Calculated properties

formula; symmetry; system; theory; remark; result
cubic nickel disilicide (NiSi2); Fm-3m, No. 225; lithium diffusion by exchange with a vacancy, Si sublattice, paired with V_Si, rich limits at the elemental references or the onset of spontaneous vacancy formation, other compounds not considered; r2SCAN meta-GGA; "this method missed its lab check; may not be converged with the cell's size; an upper bound; diffusion in real samples may be far faster"; "activation energy of diffusion with equilibrium vacancies, Ni-rich 1.68 eV; activation energy of diffusion with equilibrium vacancies, Si-rich 1.85 eV"
Ta2AlC; P63/mmc; Zn migration by the vacancy mechanism, on Al's site, paired with a vacancy of Al; PBEsol on r2SCAN geometries; "the same calculation in r2SCAN missed its lab check; diffusion in real samples may be far faster"; activation energy of diffusion with equilibrium vacancies, referenced to bulk Al 3.74 eV
cubic Mo3Al; Pm-3n, No. 223; gallium diffusion by exchange with a vacancy, from Ga_Mo plus V_Mo, ground-state pair has Ga moved to the Al sublattice, rich-limit chemical potentials from the elements or vanishing vacancy formation energy, competing compounds neglected; RPBE on r2SCAN geometries; "the same calculation in r2SCAN missed its lab check; an upper bound; diffusion in real samples may be far faster"; "activation energy of diffusion with equilibrium vacancies, Mo-rich 5.15 eV; activation energy of diffusion with equilibrium vacancies, Al-rich 4.85 eV"
hexagonal molybdenum phosphide (MoP); P-6m2, No. 187; osmium diffusion by exchange with a vacancy, P sublattice, paired with V_P, rich limits at the elemental references or the onset of spontaneous vacancy formation, other compounds not considered; optB86b-vdW on r2SCAN geometries; "the same calculation in r2SCAN missed its lab check; an upper bound; diffusion in real samples may be far faster"; "activation energy of diffusion with equilibrium vacancies, Mo-rich 3.06 eV; activation energy of diffusion with equilibrium vacancies, P-rich 4.43 eV"
hexagonal tantalum mononitride (TaN); P-62m, No. 189; sodium diffusion by exchange with a vacancy, Ta sublattice, paired with V_Ta, rich limits at the elemental references or the onset of spontaneous vacancy formation, other compounds not considered; PBEsol on r2SCAN geometries; "the same calculation in r2SCAN missed its lab check; may not be converged with the cell's size; diffusion in real samples may be far faster"; "activation energy of diffusion with equilibrium vacancies, Ta-rich 7.56 eV; activation energy of diffusion with equilibrium vacancies, N-rich 4.87 eV"
hexagonal hafnium (Hf); P63/mmc, No. 194; cadmium diffusion by exchange with a vacancy, substitutional on the Hf site, paired with V_Hf; r2SCAN meta-GGA; this method missed its lab check on differences between solutes; "activation energy of diffusion with equilibrium vacancies 3.47 eV; diffusion activation energy at constant vacancy concentration 0.95 eV"
cubic niobium(IV) carbide (NbC); Fm-3m, No. 225; scandium diffusion by exchange with a vacancy, Nb sublattice, paired with V_Nb, rich limits at the elemental references or the onset of spontaneous vacancy formation, other compounds not considered; r2SCAN meta-GGA; "this method missed its lab check; diffusion in real samples may be far faster"; "activation energy of diffusion with equilibrium vacancies, Nb-rich 8.22 eV; activation energy of diffusion with equilibrium vacancies, C-rich 8.16 eV"
RhSi; Pnma; Fe migration by the vacancy mechanism, on Rh's site, paired with a vacancy of Rh, axes b < a < c, rich limits set by the pure elements or spontaneous vacancies, ignoring other compounds; r2SCAN meta-GGA; "this method missed its lab check; an upper bound; diffusion in real samples may be far faster"; "activation energy of diffusion with equilibrium vacancies, Rh-rich 5.65 eV; activation energy of diffusion with equilibrium vacancies, Si-rich 3.96 eV"
Ni2Si; Pnma; Sb migration by the vacancy mechanism, starting from Sb on Ni's site and a vacancy of Ni, whose lowest pair has Sb moved to Si's site, axes b < a < c, rich limits set by the pure elements or spontaneous vacancies, ignoring other compounds; RPBE on r2SCAN geometries; "the same calculation in r2SCAN missed its lab check; an upper bound; diffusion in real samples may be far faster"; "activation energy of diffusion with equilibrium vacancies, Ni-rich 1.79 eV; activation energy of diffusion with equilibrium vacancies, Si-rich 1.01 eV"
hexagonal tungsten carbide (WC); P-6m2, No. 187; palladium diffusion by exchange with a vacancy, W sublattice, paired with V_W, rich limits at the elemental references or the onset of spontaneous vacancy formation, other compounds not considered; RPBE on r2SCAN geometries; "the same calculation in r2SCAN missed its lab check; diffusion in real samples may be far faster"; "activation energy of diffusion with equilibrium vacancies, W-rich 8.99 eV; activation energy of diffusion with equilibrium vacancies, C-rich 8.58 eV"
Nb; Im-3m; La migration by the vacancy mechanism, on Nb's site, paired with a vacancy of Nb; r2SCAN meta-GGA; this method missed its lab check on differences between solutes; "activation energy of diffusion with equilibrium vacancies 2.90 eV; diffusion activation energy at constant vacancy concentration 0.12 eV"
tetragonal dititanium nitride (Ti2N); P42/mnm, No. 136; iridium diffusion by exchange with a vacancy, Ti sublattice, paired with V_Ti, rich limits at the elemental references or the onset of spontaneous vacancy formation, other compounds not considered; PBEsol on r2SCAN geometries; "the same calculation in r2SCAN missed its lab check; diffusion in real samples may be far faster"; "activation energy of diffusion with equilibrium vacancies, Ti-rich 5.92 eV; activation energy of diffusion with equilibrium vacancies, N-rich 3.71 eV"
cubic zirconium mononitride (ZrN); Fm-3m, No. 225; potassium diffusion by exchange with a vacancy, Zr sublattice, paired with V_Zr, rich limits at the elemental references or the onset of spontaneous vacancy formation, other compounds not considered; RPBE on r2SCAN geometries; "the same calculation in r2SCAN missed its lab check; diffusion in real samples may be far faster"; "activation energy of diffusion with equilibrium vacancies, Zr-rich 5.85 eV; activation energy of diffusion with equilibrium vacancies, N-rich 3.88 eV"
TiSi; Pnma; Ni migration by the vacancy mechanism, on Si's site, paired with a vacancy of Si, axes b < c < a, rich limits set by the pure elements or spontaneous vacancies, ignoring other compounds; RPBE on r2SCAN geometries; "the same calculation in r2SCAN missed its lab check; an upper bound; diffusion in real samples may be far faster"; "activation energy of diffusion with equilibrium vacancies, Ti-rich 3.63 eV; activation energy of diffusion with equilibrium vacancies, Si-rich 5.11 eV"
RuTi; Pm-3m; La migration by the vacancy mechanism, starting from La on Ru's site and a vacancy of Ru, whose lowest pair has La moved to Ti's site, rich limits set by the pure elements or spontaneous vacancies, ignoring other compounds; r2SCAN meta-GGA; "this method missed its lab check; a structure wasn't relaxed in its final electronic state; may not be converged with the cell's size; an upper bound; diffusion in real samples may be far faster"; "activation energy of diffusion with equilibrium vacancies, Ru-rich 6.08 eV; activation energy of diffusion with equilibrium vacancies, Ti-rich 4.39 eV"
trigonal divanadium nitride (V2N); P-31m, No. 162; osmium diffusion by exchange with a vacancy, substitutional on the V site, paired with a V vacancy, chemical potentials limited by the elemental phases or spontaneous vacancy formation, competing compounds neglected; r2SCAN meta-GGA; "this method missed its lab check; diffusion in real samples may be far faster"; "activation energy of diffusion with equilibrium vacancies, V-rich 5.17 eV; activation energy of diffusion with equilibrium vacancies, N-rich 3.53 eV"